Simulation summary

Task: estimate the r2SCAN+rVV10 result for a surface Hf atom (bonded to 6 O, and to Cl of the adsorbate; 0.9 Å below the adsorbate-free surface's top heavy atom; one of 3 alike) beside intact adsorbed Si2Cl6 on clean m-HfO₂(1̄11) (surface coverage 0.76 nm⁻²) (remark: at best metastable, as a reacted form is lower).
Answer: shortest Hf–O bond length 2.02 Å, longest Hf–O bond 2.26 Å and distance from surface Hf to the bonded Cl atom of the adsorbate 2.70 Å